DFT results

When an O vacancy holding one H (charge +1) in indium gallium oxide (amorphous, 1 In per 1 Ga) is calculated with r2SCAN meta-GGA (remark: not checked against measurements; a learned potential made the glass; with the core hole its sign may differ; some sites aren't minima in HSE06; some sites include a lasting rearrangement of the glass), the 1σ of the initial-state O 1s ΔBE across 24 sites (mean over O within 4 Å of the defect, vs. the same atoms without the defect) is 0.09 eV.